Computed values

| compound | space group | case | functional | remark | result |
|---|---|---|---|---|---|
| rhombohedral TiIr₃O₈ | R3̄ | - | r2SCAN | - | density of states within about 0.4 eV of the Fermi level 0.444 states/eV per atom |
| Ca2H3Br | P-3m1 | - | r2SCAN | doubtful: two programs disagree under PBEsol | birefringence (extraordinary less ordinary index) -0.126 |
| monoclinic CaAuO₂ | C2/m | - | PBEsol | - | mean electronic relative permittivity 7.962; long-wavelength refractive index (mean over directions) 2.822 |
| NbTi2Mo5 | I4/mmm | on the lattice of NbW2Mo5 | HSE06 | - | theoretical band gap 0.00 eV |
| tetragonal Ti₂MoCu | P4/mmm | - | SCAN | - | formation energy -0.19 eV per atom |
| cubic Ba₂TiSnO₆ | Fm3̄m | - | LDA | - | formation energy -3.04 eV per atom |
| hexagonal ReAlB₄ | P6/mmm | - | HSE12s | - | bulk modulus 273 GPa |
| L21 TaFe₂Al | - | pressure: 8 GPa | PBEsol | without LO-TO splitting | highest zone-center phonon 364 cm⁻¹ |
| TiVWCo | Imm2 | - | r2SCAN | - | density of states within about 0.4 eV of the Fermi level 0.664 states/eV per atom; highest zone-centre vibration of the computed cell 326.4 cm⁻¹ |
| triclinic Sr₂Al₂Si₂P₅N | P1 | - | PET-OMAD-S (machine-learned potential) | doubtful: the cell and its end members may not have kept one structure | energy of mixing from SrAlSiN3 and SrAlSiP3 in the P21 structure 29.65 meV/atom |
| tetragonal TiSn₂ | I4/mmm | - | r2SCAN | - | density 7.514 g/cm³; mean distance to the nearest neighbour 2.980 Å; lattice constant a 3.643 Å; lattice constant c 9.501 Å; mean distance from the Ti site to its 10 nearest neighbours 3.035 Å |
| trigonal In₂HfN₃ | P3̄m1 | - | HSE06 | - | formation energy -0.25 eV per atom |
| orthorhombic Co₃Sn₂Ge₂ | Immm | - | HLE17 | - | magnetic moment 0.30 μB per atom |
| monoclinic InGaAlVAs₄ | Pm | +2.4% [100] uniaxial strain, lateral dimensions fixed | LDA | - | largest spin moment on one atom 2.256 μB |
| tetragonal TaRu₅Si₄ | P4/mmm | -0.75% (110) biaxial strain | r2SCAN | - | volume 12.9 Å³ per atom |
| trigonal HfPt₂S₅Se | P3m1 | - | rVV10 | - | lowest optical phonon at the zone centre (negative if imaginary) 22.67 cm⁻¹ |
| rhombohedral CdHfN₂ | R3̄m | (0001) in-plane biaxial strain of +1.6%, no out-of-plane cell relaxation | HSE06 | - | theoretical band gap 2.63 eV |
| CsKS2 | Imm2 | - | TPSS | - | theoretical smallest direct gap 2.317 eV |
| GaBNP | P3m1 | -4.5% biaxial strain in the (10-10) plane | TASK | - | theoretical smallest direct gap 0.852 eV |
| monoclinic AgF₂ | P2₁/c | (001) in-plane biaxial strain of +1%, no out-of-plane cell relaxation | TASK | - | density of states within about 0.2 eV of the Fermi level 0.403 states/eV per atom |
| rhombohedral Na₂SrSnBr₆ | R3 | - | r2SCAN+rVV10+SOC | - | theoretical band gap 3.60 eV |
| tetragonal Y₃Pd₂Al | P4/mmm | - | SG4 | - | volume 21.6 Å³ per atom |
| orthorhombic ordered Hg₀.₈Cd₀.₂Se₀.₄Te₀.₆ | Imm2 | +1% (010) biaxial strain | r2SCAN | - | volume 33.3 Å³ per atom |
| Ta2Ge | I4/mmm | on the lattice of Ta2Sn | r2SCAN | without LO-TO splitting | highest zone-center phonon 149 cm⁻¹ |
| tetragonal NiSn₂ | I4/mcm | - | r2SCAN | - | density of states within about 0.2 eV of the Fermi level 0.436 states/eV per atom; Drude plasma energy (mean over directions) 5.509 eV; Drude plasma energy (in the basal plane) 5.583 eV; Drude plasma energy (along c) 5.356 eV; resistivity times mean free path, ρλ (mean over directions) 12.50 10⁻¹⁶ Ω m²; resistivity times mean free path, ρλ (in the basal plane) 12.52 10⁻¹⁶ Ω m² |
| monoclinic AgHfPO₅ | C2/c | - | r2SCAN | - | volume 13.1 Å³ per atom |
| hexagonal NiCN₂ | P6̄m2 | pressure: 4 GPa | PBEsol+DMFT | - | largest lasting moment of a d shell in the paramagnet 1.631 μB; largest instantaneous moment of a d shell 1.743 μB |
| trigonal Sr₂CaSe₃ | P3̄m1 | - | PBEsol | - | elastic constant C13 32.08 GPa; elastic constant C33 78.33 GPa; elastic constant C44 38.87 GPa; Poisson's ratio (Hill average) 0.235; longitudinal speed of sound in a polycrystal 4.465 km/s; transverse speed of sound in a polycrystal 2.629 km/s |
| monoclinic Cu₂CdSiSTe₃ | Cm | - | HSE06 | doubtful | electron effective mass 0.15 electron masses |
| rhombohedral CsBaN₃O₆ | R3 | in the unit cell of CsCaN₃O₆ | r2SCAN+D4 | - | lowest optical phonon at the zone centre (negative if imaginary) 53.96 cm⁻¹; mean electronic relative permittivity 2.843; long-wavelength refractive index (mean over directions) 1.686; birefringence (extraordinary less ordinary index) 0.072 |
| In2GaBP3Sb | Amm2 | - | PET-OMat-S (machine-learned potential) | - | longitudinal speed of sound in a polycrystal 4.829 km/s; transverse speed of sound in a polycrystal 2.674 km/s; elastic Debye temperature 312.3 K |
| orthorhombic Ti₅Ir | Cmmm | - | RPA@r2SCAN | - | formation energy -0.34 eV per atom |